Calculated properties

1. BaPtGe3 (space group I4mm): HSE theoretical band gap 0.00 eV
2. ordered ZnS₀.₄Se₀.₂Te₀.₄ (space group No. 119): DSH theoretical band gap 2.37 eV